When GaBSb₂ (space group C2/m, no. 12) is calculated with DFT-PBE, the mean distance between the boron site and the 8 closest atoms is 2.771 angstrom.